First-principles data

compound & symmetry & method & remark & formation energy per atom [eV atom⁻¹] & lab value \\
\hline
VFeBi & P6_3/mmc & DFT-r2SCAN & doubtful & 0.58 & - \\
RbKAuAs & Amm2 & DFT-PBEsol & - & -0.46 & - \\
CuIn2PSe2 & I-4m2 & BLYP+SOC & - & -0.42 & - \\
Ti3WIr2 & P4/mmm & TM & doubtful: it includes the strain energy of another functional's geometry & -0.60 & - \\
Mg3Hg2ZnTe6 & P3m1 & TPSS & doubtful: it includes the strain energy of another functional's geometry & -0.55 & - \\
SrO2 & C2/c & TPSS & doubtful: it includes the strain energy of another functional's geometry & -1.95 & SrO2 (I4/mmm): formation enthalpy = -153.6 kcal/mol, or -2.22 eV/atom (298 K) \\
MgCd3Hg2Se6 & P3m1 & AM05 & - & -0.56 & - \\
Y2IrNi3 & R-3m & TM & - & -0.50 & - \\
Ca4La2AlInO2 & I4/mmm & DFT-HSE06 & - & -1.43 & - \\
ScTiNi4 & F-43m & r2SCAN+rVV10 & - & -0.40 & - \\
RbBa2SbO & P4/mmm & DFT (LDA) & doubtful: it includes the strain energy of another functional's geometry & -1.57 & - \\
KRhF6 & R-3 & DFT-HSE06 & - & -1.93 & - \\
PbHfO3 & Cm & DFT-PBEsol & doubtful & -2.57 & - \\
AgLa2Y & P4/mmm & DFT-PBEsol & - & -0.02 & - \\
RbOsF6 & R-3 & MS0 & - & -2.07 & - \\
Ga4SiGe3P4 & Cm & PET-MAD-S 1.6 (machine-learned potential) & - & -0.31 & - \\
inverse Heusler Fe2CoGa & - & AM05 & - & -0.19 & - \\
Mg2SiGeN4 & Pc & DFT-PBEsol & - & -0.97 & - \\
CdRuNiPb & F-43m & RPA@r2SCAN & - & 0.26 & - \\
TaSn2 & I4/mcm & DFT-r2SCAN & - & 0.04 & - \\
LuAuSTe & R-3m & MS-B86bl & doubtful: it includes the strain energy of another functional's geometry & -1.01 & - \\
CuSn & P21/m & DFT-HSE06 & - & 0.04 & - \\
In2GaAlAs4 & R3m & DFT-r2SCAN & - & -0.44 & - \\
Zr2VMn & R-3m & DFT-r2SCAN & doubtful & 0.04 & - \\